Calculated properties

HSE06 hybrid DFT predicts that Ga on Si's site next to interstitial Fe in diamond cubic Si (space group Fd-3m) (charge +1, spin 2, about Cs symmetry, nucleus: Ga with 4 Si at 2.34 to 2.49 Å and 1 Fe at 2.43 Å, part of the defect, 2.43 Å from the atom with the most spin) (remark: the isotropic part lacks core polarization) has a smallest-magnitude principal value of the ⁶⁹Ga hyperfine tensor of -5.76 MHz, a ⁶⁹Ga A-tensor eigenvalue of intermediate magnitude of -13.7 MHz and a ⁶⁹Ga principal hyperfine coupling constant (largest in magnitude) of -25.4 MHz.
HSE06 hybrid DFT predicts that a Ga vacancy defect (VGa) in cubic GaAs (charge 0, spin 3/2, about C3v symmetry, nucleus: Ga with 4 As at 2.45 to 2.46 Å, 6.19 Å from the atom with the most spin, mean of 3 alike) (remark: rough, as it's sensitive to the k-mesh; the isotropic part lacks core polarization) has a smallest-magnitude principal value of the ⁶⁹Ga hyperfine tensor of 4.65 MHz, a ⁶⁹Ga A-tensor eigenvalue of intermediate magnitude of 4.74 MHz and a ⁶⁹Ga principal hyperfine coupling constant (largest in magnitude) of 7.76 MHz.
HSE06 hybrid DFT gives Pt at the Ga position (PtGa) in indium gallium zinc oxide InGaZnO₄ (space group #10) (Ga and Zn ordered in rows, charge 0, spin 1/2, about Cs symmetry, nucleus: Ga with 5 O at 1.88 to 2.14 Å, 5.46 Å from the atom with the most spin) (remark: the isotropic part lacks core polarization) a smallest-magnitude principal value of the ⁶⁹Ga hyperfine tensor of 7.09 MHz, a ⁶⁹Ga A-tensor eigenvalue of intermediate magnitude of 7.10 MHz and a ⁶⁹Ga principal hyperfine coupling constant (largest in magnitude) of 8.42 MHz.
HSE06 hybrid DFT gives a N-on-Ga antisite defect (NGa) in wurtzite GaN (space group #186) (charge +3, spin 1/2, about Cs symmetry, nucleus: Ga with 4 N at 1.94 to 1.96 Å, 4.73 Å from the atom with the most spin, mean of 2 alike) (remark: the isotropic part lacks core polarization) a smallest-magnitude principal value of the ⁶⁹Ga hyperfine tensor of 0.08 MHz, a ⁶⁹Ga A-tensor eigenvalue of intermediate magnitude of 0.23 MHz and a ⁶⁹Ga principal hyperfine coupling constant (largest in magnitude) of 6.73 MHz.
HSE06 hybrid DFT predicts that Ni on Ga's site in beta-Ga2O3 (space group C2/m) (charge 0, spin 1/2, on the Ga site with 6 O at a mean 2.00 Å, about C1 symmetry, nucleus: Ga with 6 O at 1.90 to 2.12 Å, 3.04 Å from the atom with the most spin) (remark: the isotropic part lacks core polarization) has a smallest-magnitude principal value of the ⁶⁹Ga hyperfine tensor of -12.3 MHz, a ⁶⁹Ga A-tensor eigenvalue of intermediate magnitude of -12.6 MHz and a ⁶⁹Ga principal hyperfine coupling constant (largest in magnitude) of -14.2 MHz.
HSE06 hybrid DFT gives the Ga–H complex (Ga_Si–Hᵢ) in alpha-quartz SiO₂ (charge -1, spin 1/2, about C1 symmetry, nucleus: Ga with 3 O at 1.82 to 1.93 Å, part of the defect and with the most spin) (remark: this charge is never the stable one; the isotropic part lacks core polarization) a smallest-magnitude principal value of the ⁶⁹Ga hyperfine tensor of 4342 MHz, a ⁶⁹Ga A-tensor eigenvalue of intermediate magnitude of 4343 MHz and a ⁶⁹Ga principal hyperfine coupling constant (largest in magnitude) of 4620 MHz.
HSE06 hybrid DFT predicts that the vacancy–vacancy complex (VGa–VP) in zinc-blende GaP (space group #216) (charge +2, spin 1, about Cs symmetry, nucleus: Ga with 4 P at 2.35 to 2.37 Å, 2.35 Å from the atom with the most spin) (remark: the isotropic part lacks core polarization) has a smallest-magnitude principal value of the ⁶⁹Ga hyperfine tensor of -23.7 MHz, a ⁶⁹Ga A-tensor eigenvalue of intermediate magnitude of -26.0 MHz and a ⁶⁹Ga principal hyperfine coupling constant (largest in magnitude) of -27.6 MHz.